First-principles data

crystal; symmetry; case; theory; result
diamond (carbon); -; Hᵢ center; DFT-HSE06; "distance from the H atom to its nearest neighbour, C (charge +1) 1.15 Å; distance from the H atom to its nearest neighbour, C (charge 0) 1.12 Å; distance from the H atom to its nearest neighbour, C (charge -1) 1.16 Å"
Si₂CN₄ (silicon carbodiimide nitride); Aea2, #41; H(N) center, at the 8b Wyckoff position with 1 C nearest neighbours, average distance 1.21 Å; DFT-HSE06; "distance from the H atom to its nearest neighbour, C (charge +2) 1.10 Å; displacement of the H atom from the lattice site (charge +2) 1.42 Å; distance from the H atom to its nearest neighbour, Si (charge 0) 1.46 Å; displacement of the H atom from the lattice site (charge 0) 0.31 Å; distance from the H atom to its nearest neighbour, C (charge -2) 1.10 Å; displacement of the H atom from the lattice site (charge -2) 1.63 Å"